Relaxed structures from a DFT study of these cases:
- a 2-atom Pd cluster on bare NiAl(110)
- a single Pd adatom on bare NiAl(110)
- a 3-atom Pd cluster on bare NiAl(110)
- a 4-atom Pd cluster on bare NiAl(110)
- a 5-atom Pd cluster on bare NiAl(110)
- a 6-atom Pd cluster on bare NiAl(110)

They can include metastable forms and reference structures, such as a clean host or a free molecule. Learned potentials proposed many of the starting structures, and made any amorphous part.

A slab (Al32Ni32Pd4), relaxed in RPBE with the first 32 atoms held:
68
Lattice="11.4299 0 0 -5.7149 8.0822 0 0 0 24.6" pbc="T T F"
Al 1.429 0 2
Al 4.286 0 2
Al 7.144 0 2
Al 10.001 0 2
Ni 0 2.021 2
Ni 2.858 2.021 2
Ni 5.715 2.021 2
Ni 8.572 2.021 2
Al -1.429 4.041 2
Al 1.429 4.041 2
Al 4.286 4.041 2
Al 7.144 4.041 2
Ni -2.858 6.062 2
Ni 0 6.062 2
Ni 2.858 6.062 2
Ni 5.715 6.062 2
Ni 0 0 4.021
Ni 2.858 0 4.021
Ni 5.715 0 4.021
Ni 8.572 0 4.021
Al -1.429 2.021 4.021
Al 1.429 2.021 4.021
Al 4.286 2.021 4.021
Al 7.144 2.021 4.021
Ni -2.858 4.041 4.021
Ni 0 4.041 4.021
Ni 2.858 4.041 4.021
Ni 5.715 4.041 4.021
Al -4.286 6.062 4.021
Al -1.429 6.062 4.021
Al 1.429 6.062 4.021
Al 4.286 6.062 4.021
Al 7.106 0 6.102
Al 10.039 0 6.1
Ni 0.015 2.029 6.095
Ni 2.857 2.048 6.087
Ni 5.699 2.028 6.095
Ni 8.572 2.003 6.143
Al -1.435 4.018 6.111
Al 7.15 4.018 6.111
Al 1.43 4.059 6.114
Al 4.285 4.059 6.114
Ni -2.857 6.038 6.067
Ni -0.012 6.049 6.118
Ni 5.727 6.049 6.118
Al -4.26 8.081 6.053
Al -1.454 8.081 6.053
Ni 2.858 6.082 6.15
Ni 8.575 0.007 7.967
Ni -5.53 8.071 8.042
Ni -2.858 8.073 8.048
Ni -0.188 8.071 8.043
Ni -0.02 4.028 8.086
Ni 2.857 4.011 8.089
Ni 5.735 4.027 8.086
Ni 8.572 3.97 8.098
Al 1.449 2.033 8.311
Al 4.265 2.033 8.311
Al -4.242 6.017 8.296
Al -1.473 6.017 8.297
Al -1.383 1.971 8.405
Al 7.098 1.97 8.403
Al 1.361 6.099 8.395
Al 4.354 6.098 8.396
Pd 7.144 0.013 10.077
Pd 10.003 0.013 10.08
Pd 2.857 5.533 10.252
Pd 2.856 7.372 12.216

A slab (Al32Ni32Pd5), relaxed in r2SCAN+rVV10 with the first 32 atoms held:
69
Lattice="11.4299 0 0 -5.7149 8.0822 0 0 0 24.6" pbc="T T F"
Al 1.429 0 2
Al 4.286 0 2
Al 7.144 0 2
Al 10.001 0 2
Ni 0 2.021 2
Ni 2.858 2.021 2
Ni 5.715 2.021 2
Ni 8.572 2.021 2
Al -1.429 4.041 2
Al 1.429 4.041 2
Al 4.286 4.041 2
Al 7.144 4.041 2
Ni -2.858 6.062 2
Ni 0 6.062 2
Ni 2.858 6.062 2
Ni 5.715 6.062 2
Ni 0 0 4.021
Ni 2.858 0 4.021
Ni 5.715 0 4.021
Ni 8.572 0 4.021
Al -1.429 2.021 4.021
Al 1.429 2.021 4.021
Al 4.286 2.021 4.021
Al 7.144 2.021 4.021
Ni -2.858 4.041 4.021
Ni 0 4.041 4.021
Ni 2.858 4.041 4.021
Ni 5.715 4.041 4.021
Al -4.286 6.062 4.021
Al -1.429 6.062 4.021
Al 1.429 6.062 4.021
Al 4.286 6.062 4.021
Al 1.477 0.008 6.008
Al 9.958 0.003 6.018
Ni 2.895 2.031 6.031
Ni 5.713 2.041 6.023
Ni 8.543 2.022 6.034
Al -1.456 4.03 6.022
Al 1.442 4.029 6.042
Al 4.308 4.062 6.032
Al 7.134 4.063 6.034
Ni -0.005 6.029 6.029
Al -1.397 8.077 6.006
Al 1.395 8.074 5.996
Ni -0.01 2.018 6.052
Ni -2.849 6.057 6.058
Ni 2.85 6.051 6.056
Ni 5.724 6.089 6.058
Ni -5.702 8.07 7.803
Ni 3.003 0.014 7.911
Ni 8.409 0.017 7.912
Ni -0.052 3.984 7.887
Ni 2.935 4.128 7.937
Ni 8.522 4.055 7.943
Ni 0.014 8.074 7.939
Ni 5.736 4.106 7.961
Al 1.447 1.983 8.098
Al 7.11 2.053 8.146
Al 4.359 2.038 8.168
Al 9.916 1.973 8.179
Al -1.448 6.065 8.187
Al 1.441 6.055 8.169
Al 4.28 6.131 8.227
Al -4.262 6.12 8.26
Pd 10.045 0.045 9.853
Pd 1.419 0.095 9.88
Pd -0.004 2.552 10.01
Pd 2.836 2.591 9.951
Pd 0.02 5.313 9.954

A slab (Al32Ni32Pd5), relaxed in r2SCAN+rVV10 with the first 32 atoms held:
69
Lattice="11.4299 0 0 -5.7149 8.0822 0 0 0 24.6" pbc="T T F"
Al 1.429 0 2
Al 4.286 0 2
Al 7.144 0 2
Al 10.001 0 2
Ni 0 2.021 2
Ni 2.858 2.021 2
Ni 5.715 2.021 2
Ni 8.572 2.021 2
Al -1.429 4.041 2
Al 1.429 4.041 2
Al 4.286 4.041 2
Al 7.144 4.041 2
Ni -2.858 6.062 2
Ni 0 6.062 2
Ni 2.858 6.062 2
Ni 5.715 6.062 2
Ni 0 0 4.021
Ni 2.858 0 4.021
Ni 5.715 0 4.021
Ni 8.572 0 4.021
Al -1.429 2.021 4.021
Al 1.429 2.021 4.021
Al 4.286 2.021 4.021
Al 7.144 2.021 4.021
Ni -2.858 4.041 4.021
Ni 0 4.041 4.021
Ni 2.858 4.041 4.021
Ni 5.715 4.041 4.021
Al -4.286 6.062 4.021
Al -1.429 6.062 4.021
Al 1.429 6.062 4.021
Al 4.286 6.062 4.021
Al 1.429 0.022 6.023
Ni -0.03 2.019 6.039
Ni 2.888 2.021 6.039
Ni 5.74 2.016 6.015
Ni 8.546 2.015 6.014
Al -1.468 4.044 6.009
Al 4.326 4.045 6.011
Al 7.144 4.059 6.023
Ni -2.861 6.091 6.032
Ni 5.718 6.092 6.03
Al -1.388 8.078 6.016
Al 1.428 8.059 6.026
Al 4.246 8.078 6.017
Al 1.428 4.027 6.077
Ni 0.008 6.036 6.063
Ni 2.849 6.035 6.062
Ni 2.927 0.045 7.871
Ni 11.362 0.043 7.871
Ni -0.182 4.014 7.934
Ni 3.039 4.015 7.935
Ni 5.764 4.055 7.947
Ni 8.525 4.053 7.946
Ni 0.056 8.047 7.949
Ni 2.798 8.045 7.949
Al 7.145 2.015 8.146
Al 1.428 2.087 8.081
Al -4.284 6.077 8.13
Al 4.399 2.02 8.162
Al 9.889 2.018 8.163
Al 1.427 5.973 8.23
Al -1.413 6.053 8.179
Al 4.271 6.055 8.175
Pd 1.429 3.972 9.83
Pd 0.004 1.49 9.953
Pd 2.856 1.492 9.954
Pd -2.868 6.813 9.968
Pd 5.727 6.808 9.967

A slab (Al32Ni32Pd5), relaxed in r2SCAN+rVV10 with the first 32 atoms held:
69
Lattice="11.4299 0 0 -5.7149 8.0822 0 0 0 24.6" pbc="T T F"
Al 1.429 0 2
Al 4.286 0 2
Al 7.144 0 2
Al 10.001 0 2
Ni 0 2.021 2
Ni 2.858 2.021 2
Ni 5.715 2.021 2
Ni 8.572 2.021 2
Al -1.429 4.041 2
Al 1.429 4.041 2
Al 4.286 4.041 2
Al 7.144 4.041 2
Ni -2.858 6.062 2
Ni 0 6.062 2
Ni 2.858 6.062 2
Ni 5.715 6.062 2
Ni 0 0 4.021
Ni 2.858 0 4.021
Ni 5.715 0 4.021
Ni 8.572 0 4.021
Al -1.429 2.021 4.021
Al 1.429 2.021 4.021
Al 4.286 2.021 4.021
Al 7.144 2.021 4.021
Ni -2.858 4.041 4.021
Ni 0 4.041 4.021
Ni 2.858 4.041 4.021
Ni 5.715 4.041 4.021
Al -4.286 6.062 4.021
Al -1.429 6.062 4.021
Al 1.429 6.062 4.021
Al 4.286 6.062 4.021
Al 4.316 0.02 6.012
Al 7.147 0.013 6.011
Ni -0.001 1.988 6.049
Ni 8.569 2.032 6.041
Al -1.42 4.036 6.021
Al 1.399 4.023 5.986
Al 4.26 4.032 6.039
Al 7.179 4.058 6.042
Ni 2.836 6.049 6.01
Ni -2.831 6.083 6.021
Ni 0.013 6.066 5.986
Ni 5.697 6.055 6.044
Al 4.267 8.073 6.022
Ni 2.849 2.003 6.069
Ni 5.729 2.054 6.063
Al -4.291 8.078 6.097
Ni 5.771 0.036 7.926
Ni 0.014 4.006 7.922
Ni 2.688 4.026 7.903
Ni 5.73 4.101 7.893
Ni 2.816 8.08 7.933
Ni -2.735 4.045 7.985
Al -4.262 6.116 8.044
Ni -2.663 8.064 7.971
Ni 5.526 8.055 8.004
Al -1.299 6.061 8.088
Al 1.405 6.069 8.126
Al 1.408 1.988 8.183
Al 4.303 2.042 8.203
Al 7.175 2.022 8.182
Al 9.986 2.016 8.168
Al 4.14 5.996 8.152
Pd 1.493 0.282 9.891
Pd 4.2 3.814 9.895
Pd -2.815 5.937 9.914
Pd 5.713 6.099 9.942
Pd 7.065 3.66 9.974

A slab (Al32Ni32Pd5), relaxed in r2SCAN+rVV10 with the first 32 atoms held:
69
Lattice="11.4299 0 0 -5.7149 8.0822 0 0 0 24.6" pbc="T T F"
Al 1.429 0 2
Al 4.286 0 2
Al 7.144 0 2
Al 10.001 0 2
Ni 0 2.021 2
Ni 2.858 2.021 2
Ni 5.715 2.021 2
Ni 8.572 2.021 2
Al -1.429 4.041 2
Al 1.429 4.041 2
Al 4.286 4.041 2
Al 7.144 4.041 2
Ni -2.858 6.062 2
Ni 0 6.062 2
Ni 2.858 6.062 2
Ni 5.715 6.062 2
Ni 0 0 4.021
Ni 2.858 0 4.021
Ni 5.715 0 4.021
Ni 8.572 0 4.021
Al -1.429 2.021 4.021
Al 1.429 2.021 4.021
Al 4.286 2.021 4.021
Al 7.144 2.021 4.021
Ni -2.858 4.041 4.021
Ni 0 4.041 4.021
Ni 2.858 4.041 4.021
Ni 5.715 4.041 4.021
Al -4.286 6.062 4.021
Al -1.429 6.062 4.021
Al 1.429 6.062 4.021
Al 4.286 6.062 4.021
Al 1.428 0 6.023
Al 4.24 0 6.008
Al 7.144 0 6.036
Al 10.047 0 6.008
Ni 0.013 2.041 6.025
Ni 2.845 2.038 6.027
Ni 5.694 1.997 6.032
Ni 8.594 2 6.031
Al 7.14 4.017 6.045
Al 1.432 4.065 6.045
Ni -2.871 6.042 6.025
Ni 5.728 6.044 6.027
Ni -0.022 6.082 6.029
Ni 2.88 6.084 6.031
Al -1.429 4.041 6.057
Al 4.287 4.041 6.053
Ni 0.052 0.002 7.939
Ni 8.68 0 7.88
Ni -2.911 8.08 7.938
Ni -0.107 8.077 7.881
Ni 5.725 4.001 7.975
Ni 8.559 4 7.973
Ni 0.012 4.082 7.975
Ni 2.849 4.08 7.975
Al 1.43 2.049 8.144
Al 7.142 2.009 8.084
Al 7.141 6.033 8.144
Al 1.432 6.071 8.079
Al -1.341 2.056 8.16
Al 4.198 2.052 8.16
Al -1.519 6.026 8.157
Al 4.376 6.028 8.159
Pd 5.728 1.428 9.934
Pd 8.561 1.429 9.935
Pd 0.013 6.637 9.932
Pd 2.846 6.644 9.933
Pd 1.426 8.075 11.672

A slab (Al32Ni32Pd5), relaxed in RPBE with the first 32 atoms held:
69
Lattice="11.4299 0 0 -5.7149 8.0822 0 0 0 24.6" pbc="T T F"
Al 1.429 0 2
Al 4.286 0 2
Al 7.144 0 2
Al 10.001 0 2
Ni 0 2.021 2
Ni 2.858 2.021 2
Ni 5.715 2.021 2
Ni 8.572 2.021 2
Al -1.429 4.041 2
Al 1.429 4.041 2
Al 4.286 4.041 2
Al 7.144 4.041 2
Ni -2.858 6.062 2
Ni 0 6.062 2
Ni 2.858 6.062 2
Ni 5.715 6.062 2
Ni 0 0 4.021
Ni 2.858 0 4.021
Ni 5.715 0 4.021
Ni 8.572 0 4.021
Al -1.429 2.021 4.021
Al 1.429 2.021 4.021
Al 4.286 2.021 4.021
Al 7.144 2.021 4.021
Ni -2.858 4.041 4.021
Ni 0 4.041 4.021
Ni 2.858 4.041 4.021
Ni 5.715 4.041 4.021
Al -4.286 6.062 4.021
Al -1.429 6.062 4.021
Al 1.429 6.062 4.021
Al 4.286 6.062 4.021
Al 1.429 0.022 6.103
Ni -0.024 2.019 6.123
Ni 2.881 2.02 6.123
Ni 5.739 2.016 6.077
Ni 8.549 2.016 6.077
Al -1.462 4.043 6.085
Al 1.429 4.022 6.145
Al 4.32 4.043 6.085
Al 7.144 4.059 6.096
Ni 0.008 6.036 6.13
Ni 2.849 6.036 6.13
Ni -2.863 6.089 6.106
Ni 5.72 6.09 6.106
Al -1.394 8.078 6.092
Al 1.429 8.06 6.097
Al 4.252 8.078 6.092
Ni 2.925 0.037 8.023
Ni 11.363 0.037 8.023
Ni -0.165 4.013 8.071
Ni 3.022 4.013 8.072
Ni 5.763 4.056 8.087
Ni 8.525 4.056 8.087
Ni 0.062 8.044 8.089
Ni 2.795 8.044 8.089
Al 4.401 2.015 8.312
Al 7.144 2.016 8.293
Al 9.887 2.015 8.312
Al 1.428 2.084 8.278
Al -4.285 6.087 8.301
Al -1.409 6.056 8.323
Al 4.266 6.056 8.321
Al 1.429 5.975 8.382
Pd 1.428 4.027 10.074
Pd -0.038 1.5 10.185
Pd 2.897 1.502 10.185
Pd -2.835 6.76 10.195
Pd 5.692 6.758 10.194

A slab (Al32Ni32Pd5), relaxed in RPBE with the first 32 atoms held:
69
Lattice="11.4299 0 0 -5.7149 8.0822 0 0 0 24.6" pbc="T T F"
Al 1.429 0 2
Al 4.286 0 2
Al 7.144 0 2
Al 10.001 0 2
Ni 0 2.021 2
Ni 2.858 2.021 2
Ni 5.715 2.021 2
Ni 8.572 2.021 2
Al -1.429 4.041 2
Al 1.429 4.041 2
Al 4.286 4.041 2
Al 7.144 4.041 2
Ni -2.858 6.062 2
Ni 0 6.062 2
Ni 2.858 6.062 2
Ni 5.715 6.062 2
Ni 0 0 4.021
Ni 2.858 0 4.021
Ni 5.715 0 4.021
Ni 8.572 0 4.021
Al -1.429 2.021 4.021
Al 1.429 2.021 4.021
Al 4.286 2.021 4.021
Al 7.144 2.021 4.021
Ni -2.858 4.041 4.021
Ni 0 4.041 4.021
Ni 2.858 4.041 4.021
Ni 5.715 4.041 4.021
Al -4.286 6.062 4.021
Al -1.429 6.062 4.021
Al 1.429 6.062 4.021
Al 4.286 6.062 4.021
Al 1.429 0 6.099
Al 4.242 0 6.084
Al 7.144 0 6.115
Al 10.046 0 6.084
Ni 0.011 2.04 6.09
Ni 2.846 2.039 6.091
Ni 5.697 1.999 6.103
Ni 8.591 2 6.103
Al -1.429 4.041 6.135
Al 4.287 4.041 6.134
Al 7.143 4.014 6.124
Al 1.43 4.067 6.124
Ni -2.87 6.042 6.089
Ni 5.727 6.043 6.09
Ni -0.019 6.082 6.101
Ni 2.877 6.083 6.102
Ni 8.685 -0.001 8.026
Ni -0.112 8.079 8.027
Ni 0.054 0.001 8.086
Ni 2.803 -0.001 8.086
Ni 5.728 3.999 8.127
Ni 8.558 3.999 8.127
Ni 0.013 4.083 8.127
Ni 2.846 4.082 8.127
Al 1.429 2.049 8.291
Al 7.143 1.994 8.255
Al -1.34 2.053 8.312
Al 4.198 2.051 8.312
Al -1.519 6.029 8.309
Al 4.376 6.03 8.31
Al 7.143 6.033 8.291
Al 1.431 6.086 8.251
Pd 5.706 1.45 10.158
Pd 8.582 1.45 10.158
Pd -0.008 6.62 10.156
Pd 2.867 6.624 10.156
Pd 1.428 8.076 11.971

A slab (Al32Ni32Pd6), relaxed in r2SCAN+rVV10 with the first 32 atoms held:
70
Lattice="11.4299 0 0 -5.7149 8.0822 0 0 0 24.6" pbc="T T F"
Al 1.429 0 2
Al 4.286 0 2
Al 7.144 0 2
Al 10.001 0 2
Ni 0 2.021 2
Ni 2.858 2.021 2
Ni 5.715 2.021 2
Ni 8.572 2.021 2
Al -1.429 4.041 2
Al 1.429 4.041 2
Al 4.286 4.041 2
Al 7.144 4.041 2
Ni -2.858 6.062 2
Ni 0 6.062 2
Ni 2.858 6.062 2
Ni 5.715 6.062 2
Ni 0 0 4.021
Ni 2.858 0 4.021
Ni 5.715 0 4.021
Ni 8.572 0 4.021
Al -1.429 2.021 4.021
Al 1.429 2.021 4.021
Al 4.286 2.021 4.021
Al 7.144 2.021 4.021
Ni -2.858 4.041 4.021
Ni 0 4.041 4.021
Ni 2.858 4.041 4.021
Ni 5.715 4.041 4.021
Al -4.286 6.062 4.021
Al -1.429 6.062 4.021
Al 1.429 6.062 4.021
Al 4.286 6.062 4.021
Al 1.448 0.007 6.029
Al 4.287 0.016 6.019
Al 7.125 0.006 6.028
Al -1.43 4.029 5.975
Al 1.408 4.038 6.018
Al 7.163 4.037 6.017
Al 4.287 4.055 5.991
Ni -2.849 6.065 6.013
Ni -0.009 6.064 6.013
Ni 2.83 6.072 6.039
Ni 5.743 6.074 6.039
Ni 0.008 2 6.068
Ni 2.86 2.037 6.064
Ni 5.711 2.036 6.066
Ni 8.567 2 6.068
Al 4.286 8.081 6.092
Ni 2.9 0.024 7.941
Ni 5.673 0.023 7.94
Ni -2.762 4.044 7.898
Ni -0.099 4.043 7.898
Ni 2.864 4.088 7.862
Ni 5.71 4.088 7.862
Ni -5.556 8.079 7.997
Ni 2.7 8.08 7.996
Al -1.428 6.084 8.126
Al 4.286 6.1 8.051
Al -1.431 2.025 8.153
Al 1.442 2.04 8.218
Al 4.288 2.031 8.219
Al 7.13 2.039 8.218
Al -4.168 6.022 8.16
Al 1.311 6.022 8.159
Pd 10.006 0.44 9.94
Pd 1.434 3.843 9.91
Pd 7.135 3.837 9.911
Pd 4.284 3.785 9.977
Pd 2.858 6.202 9.969
Pd 5.714 6.195 9.97

A slab (Al32Ni32Pd6), relaxed in r2SCAN+rVV10 with the first 32 atoms held:
70
Lattice="11.4299 0 0 -5.7149 8.0822 0 0 0 24.6" pbc="T T F"
Al 1.429 0 2
Al 4.286 0 2
Al 7.144 0 2
Al 10.001 0 2
Ni 0 2.021 2
Ni 2.858 2.021 2
Ni 5.715 2.021 2
Ni 8.572 2.021 2
Al -1.429 4.041 2
Al 1.429 4.041 2
Al 4.286 4.041 2
Al 7.144 4.041 2
Ni -2.858 6.062 2
Ni 0 6.062 2
Ni 2.858 6.062 2
Ni 5.715 6.062 2
Ni 0 0 4.021
Ni 2.858 0 4.021
Ni 5.715 0 4.021
Ni 8.572 0 4.021
Al -1.429 2.021 4.021
Al 1.429 2.021 4.021
Al 4.286 2.021 4.021
Al 7.144 2.021 4.021
Ni -2.858 4.041 4.021
Ni 0 4.041 4.021
Ni 2.858 4.041 4.021
Ni 5.715 4.041 4.021
Al -4.286 6.062 4.021
Al -1.429 6.062 4.021
Al 1.429 6.062 4.021
Al 4.286 6.062 4.021
Al 1.429 0.01 5.974
Al 4.262 0.004 6.014
Al 10.025 0.004 6.013
Al -1.446 4.035 6.031
Al 4.303 4.035 6.033
Al 7.144 4.023 6.021
Ni -2.864 6.055 6.016
Ni -0.024 6.052 6.042
Ni 2.882 6.052 6.042
Ni 5.722 6.055 6.016
Al 1.429 8.071 5.985
Ni -0.007 2.043 6.062
Ni 2.864 2.043 6.062
Ni 5.715 2.006 6.062
Ni 8.573 2.006 6.062
Al 1.429 4.046 6.091
Ni 0.003 8.048 7.848
Ni 2.855 8.049 7.847
Ni 5.757 4.012 7.947
Ni 8.532 4.012 7.947
Ni -5.616 8.075 7.897
Ni -2.957 8.075 7.897
Ni -0.147 4.035 8
Ni 3.003 4.034 8.001
Al 1.429 2.007 8.133
Al 1.429 6.047 8.07
Al 7.144 6.035 8.128
Al 4.295 1.992 8.218
Al 7.144 2 8.224
Al 9.993 1.992 8.22
Al -1.537 6.102 8.163
Al 4.395 6.102 8.164
Pd 4.302 0.149 9.904
Pd 9.983 0.145 9.903
Pd 7.144 0.183 9.964
Pd 1.429 3.536 9.957
Pd -0.002 5.852 9.983
Pd 2.859 5.852 9.985

A slab (Al32Ni32Pd6), relaxed in r2SCAN+rVV10 with the first 32 atoms held:
70
Lattice="11.4299 0 0 -5.7149 8.0822 0 0 0 24.6" pbc="T T F"
Al 1.429 0 2
Al 4.286 0 2
Al 7.144 0 2
Al 10.001 0 2
Ni 0 2.021 2
Ni 2.858 2.021 2
Ni 5.715 2.021 2
Ni 8.572 2.021 2
Al -1.429 4.041 2
Al 1.429 4.041 2
Al 4.286 4.041 2
Al 7.144 4.041 2
Ni -2.858 6.062 2
Ni 0 6.062 2
Ni 2.858 6.062 2
Ni 5.715 6.062 2
Ni 0 0 4.021
Ni 2.858 0 4.021
Ni 5.715 0 4.021
Ni 8.572 0 4.021
Al -1.429 2.021 4.021
Al 1.429 2.021 4.021
Al 4.286 2.021 4.021
Al 7.144 2.021 4.021
Ni -2.858 4.041 4.021
Ni 0 4.041 4.021
Ni 2.858 4.041 4.021
Ni 5.715 4.041 4.021
Al -4.286 6.062 4.021
Al -1.429 6.062 4.021
Al 1.429 6.062 4.021
Al 4.286 6.062 4.021
Al 1.419 0.001 6.042
Al 4.31 0 5.989
Al 7.096 0 5.967
Ni -0.014 2.009 6.037
Ni 2.884 2.02 6.009
Ni 8.574 2.008 6.047
Ni 5.705 2.051 6.034
Al -1.434 4.024 6.038
Al 1.437 4.04 6.039
Al 7.155 4.043 6.037
Al 4.282 4.058 6.04
Ni -0.01 6.032 6.034
Ni -2.829 6.065 6.01
Ni 2.86 6.073 6.044
Ni 5.7 6.074 6.038
Al 10.021 0.001 6.132
Ni 2.955 0.002 7.867
Ni 5.693 0 7.925
Ni 2.593 8.081 7.893
Al 1.495 2.075 8.011
Ni -2.834 4.014 7.969
Ni -0.013 4.043 7.952
Ni 5.707 4.04 7.953
Ni 2.885 4.068 7.969
Al -4.215 6.01 8.013
Ni 0.252 0 8.187
Al 9.905 1.934 8.165
Al 4.348 2.06 8.183
Al 7.107 2.052 8.156
Al -1.37 6.022 8.187
Al 1.39 6.028 8.155
Al 4.194 6.147 8.164
Pd 4.129 8.078 9.847
Pd 2.786 1.409 9.928
Pd 0.075 2.27 9.902
Pd 5.795 5.809 9.902
Pd -2.93 6.686 9.931
Pd 0.792 0.001 11.101

A slab (Al32Ni32Pd6), relaxed in RPBE with the first 32 atoms held:
70
Lattice="11.4299 0 0 -5.7149 8.0822 0 0 0 24.6" pbc="T T F"
Al 1.429 0 2
Al 4.286 0 2
Al 7.144 0 2
Al 10.001 0 2
Ni 0 2.021 2
Ni 2.858 2.021 2
Ni 5.715 2.021 2
Ni 8.572 2.021 2
Al -1.429 4.041 2
Al 1.429 4.041 2
Al 4.286 4.041 2
Al 7.144 4.041 2
Ni -2.858 6.062 2
Ni 0 6.062 2
Ni 2.858 6.062 2
Ni 5.715 6.062 2
Ni 0 0 4.021
Ni 2.858 0 4.021
Ni 5.715 0 4.021
Ni 8.572 0 4.021
Al -1.429 2.021 4.021
Al 1.429 2.021 4.021
Al 4.286 2.021 4.021
Al 7.144 2.021 4.021
Ni -2.858 4.041 4.021
Ni 0 4.041 4.021
Ni 2.858 4.041 4.021
Ni 5.715 4.041 4.021
Al -4.286 6.062 4.021
Al -1.429 6.062 4.021
Al 1.429 6.062 4.021
Al 4.286 6.062 4.021
Al -1.429 4.031 6.039
Al 1.443 0.005 6.104
Al 4.286 0.013 6.091
Al 7.13 0.005 6.105
Ni 0.007 2.002 6.139
Ni 2.86 2.035 6.141
Ni 5.712 2.035 6.141
Ni 8.566 2.002 6.14
Al 1.418 4.038 6.087
Al 7.155 4.038 6.087
Al 4.287 4.055 6.075
Ni -2.854 6.064 6.082
Ni -0.003 6.064 6.081
Ni 2.838 6.071 6.127
Ni 5.735 6.072 6.127
Al 4.286 8.078 6.164
Ni -2.769 4.042 8.017
Ni -0.09 4.042 8.017
Ni 2.856 4.084 8.02
Ni 5.717 4.084 8.02
Ni 0.144 0.003 8.141
Ni 2.898 0.025 8.081
Ni 5.675 0.024 8.081
Ni 8.429 0.004 8.141
Al 4.286 6.104 8.24
Al -1.429 2.022 8.292
Al -4.169 6.025 8.326
Al 1.312 6.024 8.326
Al -1.429 6.083 8.273
Al 1.443 2.042 8.378
Al 4.287 2.031 8.375
Al 7.129 2.041 8.377
Pd 1.379 3.812 10.143
Pd 7.193 3.809 10.144
Pd 10.003 0.528 10.194
Pd 4.286 3.736 10.212
Pd 2.835 6.222 10.204
Pd 5.737 6.22 10.204

A slab (Al32Ni32Pd6), relaxed in RPBE with the first 32 atoms held:
70
Lattice="11.4299 0 0 -5.7149 8.0822 0 0 0 24.6" pbc="T T F"
Al 1.429 0 2
Al 4.286 0 2
Al 7.144 0 2
Al 10.001 0 2
Ni 0 2.021 2
Ni 2.858 2.021 2
Ni 5.715 2.021 2
Ni 8.572 2.021 2
Al -1.429 4.041 2
Al 1.429 4.041 2
Al 4.286 4.041 2
Al 7.144 4.041 2
Ni -2.858 6.062 2
Ni 0 6.062 2
Ni 2.858 6.062 2
Ni 5.715 6.062 2
Ni 0 0 4.021
Ni 2.858 0 4.021
Ni 5.715 0 4.021
Ni 8.572 0 4.021
Al -1.429 2.021 4.021
Al 1.429 2.021 4.021
Al 4.286 2.021 4.021
Al 7.144 2.021 4.021
Ni -2.858 4.041 4.021
Ni 0 4.041 4.021
Ni 2.858 4.041 4.021
Ni 5.715 4.041 4.021
Al -4.286 6.062 4.021
Al -1.429 6.062 4.021
Al 1.429 6.062 4.021
Al 4.286 6.062 4.021
Al 7.101 0 6.039
Al 1.415 0 6.133
Al 4.306 0 6.063
Ni -0.01 2.01 6.108
Ni 2.877 2.019 6.083
Ni 8.579 2.008 6.118
Ni 5.705 2.051 6.101
Al -1.434 4.025 6.108
Al 1.44 4.039 6.113
Al 7.155 4.044 6.113
Al 4.281 4.058 6.109
Ni -0.01 6.032 6.101
Ni -2.838 6.064 6.084
Ni 2.865 6.075 6.118
Ni 5.705 6.073 6.109
Al 10.025 0 6.209
Ni 2.959 0.001 8.01
Ni 8.319 0 8.02
Ni 5.693 0 8.067
Ni -2.825 4.005 8.113
Ni -0.017 4.038 8.088
Ni 5.7 4.045 8.089
Ni 2.891 4.077 8.114
Al 1.496 2.073 8.177
Al -4.218 6.01 8.178
Al 9.918 1.919 8.325
Al 4.346 2.056 8.338
Al 7.104 2.052 8.304
Al -1.37 6.027 8.339
Al 1.389 6.03 8.304
Al 4.204 6.164 8.325
Ni 0.237 0 8.373
Pd 9.794 -0.001 10.101
Pd 0.072 2.288 10.132
Pd 5.789 5.795 10.133
Pd 2.802 1.419 10.154
Pd -2.912 6.667 10.155
Pd 0.779 0.001 11.467
